Calculated properties

| crystal | space group | functional | calculated bandgap [eV] |
|---|---|---|---|
| BiVO4 (bismuth vanadate) | P-4, No. 81 | r²SCAN | 2.39 |
| Nb4N5 | I-4m2, No. 119 | r²SCAN | 0.00 |
| In2Na2K8OS7 | P1, No. 1 | HSE | 3.43 |
| Zn4TiGe2SiN8 | P1 | HSE | 4.09 |